one-shot HSE06 on r²SCAN+rVV10 orbitals and geometries run on freestanding HfO2 membrane with (001) faces and 6 cation layers, derived from the monoclinic P21/c polymorph, 2×1 cell, bare, 2 Lu_Hf + 1 V_O per 53 Å² cell, dopants in the second cation layer (remark: the same calculation in r2SCAN+rVV10 missed its lab check; includes a move of the O vacancy to the surface) finished: E(Lu at site) − E(Lu at mid-film), negative if favorable = -0.483 eV per Lu